First-principles data

With r2SCAN+rVV10, we obtain for the reaction AlCH3(g) + NH2* → NH(AlH(CH3))* (insertion in a surface bond) at a surface Al atom on AlN(0001) with H background coverage around the reaction site (3/4 ML H, with an H-terminated Al neighbour, 1.00 nm² supercell) (remark: the path was followed in a higher electronic state; the surface has already gained unpaired spins; the surface rearranged as it relaxed) a ZPE(TS) − ZPE(adsorbed state) of -0.18 eV and a ZPE contribution to the adsorption energy of the precursor state before reaction of 0.11 eV.

With r2SCAN ΔSCF on r2SCAN+rVV10 geometries, we obtain for a B atom (in B2H6; bonded to 4 H, and to La of the surface) of reacted B2H6 (rearranged) on bare hexagonal La2O3(0001) (coverage 0.83 per nm²) (remark: not checked against measurements; other products may be lower; a little less sure, as it converged slowly) a B 1s core-electron binding energy shift (ΔCEBE) relative to B bound to 4 H and B in an isolated B2H6 molecule of -3.91 eV and a ΔBE_final-state(B 1s) vs. B bonded to 4 H and B in B2H6(g) of -1.91 eV.

With r2SCAN, we obtain for Ti substituting for Si at the Σ5 (210)[001] symmetric tilt grain boundary in fluorite NiSi2 (one solute atom per 1.30 nm²) (remark: not checked against measurements; the fracture surfaces are metastable; the cut leaves faces that lie above the crystal's plain ones) a change in ideal work of separation per segregant atom, Rice-Wang thermodynamic model, segregant remaining at its as-fractured site (negative if embrittling) of 1.27 eV, a change in ideal work of separation per area, solute remaining where cleavage leaves it of 0.16 J/m2 and a solute segregation energy to the free surface of NiSi2, substitutional bulk reference, no migration to another surface site after cleavage (negative favours segregation) of 0.55 eV.

Calculations on the etch step (*Ge)(*GeH)2GeBr + HBr(g) → (*Ge)(*GeH)GeBr2 + *GeH2 (HBr breaking the Ge-Ge chain bond) on (110)-oriented germanium in which every top surface atom carries one H atom (supercell cross-section 1.36 nm²) with HSE06-D3(BJ)//r2SCAN+rVV10 (remark: not checked against measurements) yield an adsorption energy E_ads before reaction (negative = exothermic) of -0.30 eV and a ΔE_rxn from isolated reactants to product of 1.04 eV.

With r2SCAN-D4/SMD//B3LYP-D4, we obtain for Si-H bond oxidation by peracetic acid (CH3CO3H) together with HF in water, with the Si(SiH3)2F-H cluster representing silicon (nonconcerted oxidation, 3 additional explicit H₂O, 1 M preformed etchant complex) (remark: this method missed its lab check) a ΔG of the reactant complex vs. separated reactants (25 °C) of 22.5 kJ mol⁻¹, a G(adduct intermediate) − G(separated reactants) at 25 °C of 30.9 kJ mol⁻¹, a Gibbs energy of the second transition state relative to the separated reactants, H–O forms, Si–H breaks, O–O breaks and 2 H transfers, 25 °C of 45.9 kJ mol⁻¹ and a G(product complex) − G(separated reactants) at 25 °C of -420.4 kJ mol⁻¹.

Calculations on interstitial H near the Al2O3/Ge(001) interface (6.8 Å into the Ge from interface 2, the lower (001) face of Ge against Al2O3, bonded to 2 Ge at charge +1, bonded to 1 Ge at charge -1, Fermi level at the VBM of Ge, against H2 molecules) with HSE06 (remark: one site in one model; not checked against measurements) yield a ΔHf (q = +1) of 1.23 eV and a ΔHf (q = -1) of 1.93 eV.

With r2SCAN, we obtain for Si substituting for Al at the coincidence interface of Al3Sc(111) with Si-terminated 3C-SiC(111) (substituting on the most open Al site, one solute atom per 1.16 nm², matched at 4:13 surface cells, rotated by 13.9°, SiC strained by 4.1% and 4.1%) (remark: not checked against measurements; an idealized interface, with no sites tried inside the SiC) an E_seg vs. substitutional solute in bulk Al3Sc (E_seg < 0: segregation favored) of -0.06 eV.

Calculations on Ge on Si's site next to O on C's site in 4H-SiC [P63mc] (4H polytype, charge +1, spin 1/2, on the hexagonal site of C and the quasi-cubic site of Si, about Cs symmetry, nucleus: Si with 4 C at 1.87 to 1.89 Å, 2.96 Å from the atom with the most spin, mean of 2 alike) with PBEsol on HSE06 geometries (remark: the isotropic part lacks core polarization) yield an isotropic hyperfine constant a(²⁹Si) of -33.3 MHz and a ²⁹Si anisotropic hyperfine parameter b (with A∥ = a + 2b) of -1.55 MHz.

Calculations on an O atom (bonded to 1 In and 2 Ga at 1.84 to 2.40 Å) in amorphous InGaO_x (In/Ga = 1/5) (sample 4, generated by quenching, no defect introduced) with LAK on r2SCAN geometries (remark: such values missed their lab check; a learned potential made the glass) yield a NQCC C_Q for ¹⁷O of 4.79 MHz.

With HISS + transition-state theory with a kT/h prefactor, we obtain for regular Hf–O bond, near-interface, HfO2 on Si(001) (1.7 Å into the amorphous HfO2 from interface 1, the upper (001) face of Si against HfO2, total charge 0, reaction: among the atoms of Hf-O + HF, a step that breaks Si-O, O-Hf, O-H and Hf-F and forms Si-F, O-H and O-Hf) (remark: one path at one site in one model; a more direct path may be much lower; not checked against measurements) a log₁₀ of the forward reaction rate (s⁻¹) including zero-point energy at 125 °C of -19.9, a log₁₀ of the forward reaction rate (s⁻¹) including zero-point energy at 400 °C of -6.3, a common logarithm of the zero-point-corrected back-reaction rate in s⁻¹ at 125 °C of -0.5 and a common logarithm of the zero-point-corrected back-reaction rate in s⁻¹ at 400 °C of 5.2.

With G0W0@ωB97X-D3(BJ)//ωB97X-D3(BJ), we obtain for gaseous SiF3(NiPr2) (name: (diisopropylamino)trifluorosilane) (remark: not checked against measurements) a vertical ionization energy from occupied level 21 (counted from the HOMO, degenerate levels as one) of 20.4 eV, a vertical ionization energy from occupied level 22 (counted from the HOMO, degenerate levels as one) of 22.7 eV, a vertical ionization energy from occupied level 23 (counted from the HOMO, degenerate levels as one) of 23.9 eV, a vertical ionization energy from occupied level 24 (counted from the HOMO, degenerate levels as one) of 25.4 eV, a vertical ionization energy from occupied level 25 (counted from the HOMO, degenerate levels as one) of 28.4 eV and a vertical ionization energy from occupied level 26 (counted from the HOMO, degenerate levels as one) of 37.3 eV.

Calculations on an ordered monolayer of the thiol C18H38S (R-SH → RS* + ½ H2, R = octadecyl) on bare Co(0001) surface with rev-vdW-DF2 (remark: this kind of calculation missed its lab check) yield a most stable coverage by energy per molecule (among 3.81, 4.76 and 5.44) of 3.81 molecules/nm².